Ni<sub>2</sub>PtRu in R-3m
functional: PBEsol
ρ<sub>calc</sub>: 13.75 g/cm³
average nearest-neighbor distance: 2.545 Å
lattice constant a: 2.635 Å
c lattice constant: 24.91 Å
⟨d⟩ from the Ru site to its 12 NNs: 2.576 Å

CaO<sub>8</sub>Ti<sub>4</sub> in R-3m
functional: optB88-vdW
remark: doubtful
average DOS within approximately ±0.4 eV of the Fermi level: 0.486 states/eV per atom
degree of spin polarisation around E<sub>F</sub>: 18.26 %

As<sub>2</sub>B<sub>5</sub>InSb<sub>4</sub> in P3m1
functional: PBEsol
ΔE<sub>f</sub>: 0.33 eV/atom

HfZr3O8 in I-42m, +1% uniaxial strain along [110]
functional: PBEsol
calculated energy band gap: 4.05 eV

ordered Ba<sub>0.5</sub>Ca<sub>0.5</sub>TiO<sub>3</sub> in Cm
functional: rigid-ion Morse (force field)
remark: doubtful
mean atomic volume: 12.1 Å³/atom

Al<sub>2</sub>Pt<sub>8</sub>Te in P4/mmm, at the lattice parameters of Pt<sub>8</sub>In<sub>2</sub>Te
functional: PBEsol
average DOS within approximately ±0.4 eV of the Fermi level: 0.488 states/eV per atom

ordered Zn<sub>0.75</sub>Hg<sub>0.25</sub>Se in Pm
functional: Stillinger-Weber (force field)
remark: without LO-TO splitting
highest Γ-point phonon frequency: 328 cm^-1

Br<sub>3</sub>CaCs in P6<sub>3</sub>/mmc
functional: r²SCAN
mean high-frequency relative permittivity: 2.775
isotropically averaged refractive index n(λ → ∞): 1.666
refractive index difference n<sub>e</sub> − n<sub>o</sub>: 0.019

PbCaSn2O6 in P4/mmm
functional: SevenNet-l3i5 (machine-learned potential)
lowest Γ-point phonon frequency excluding acoustic modes (imaginary reported as negative): -200.8 cm^-1

Au<sub>8</sub>S in Immm, Immm starting geometry
functional: LDA
remark: doubtful: it includes the strain energy of another functional's geometry
ΔE<sub>f</sub>: 0.29 eV/atom

ordered Hf<sub>0.5</sub>Ti<sub>0.5</sub> in Pm-3m
functional: TPSS
remark: doubtful: it includes the strain energy of another functional's geometry
E − E(C2): 113.3 meV per atom

O<sub>6</sub>Pb<sub>2</sub>SnTi in R3m
functional: PBEsol
ΔE<sub>f</sub>: -1.95 eV/atom